Computed values

According to HSE06 hybrid DFT, DySnSbO6 (space group P312) has a HSE06 BTE lattice thermal conductivity κL in the best-conducting direction at room temperature of 13.41 W m-1 K-1.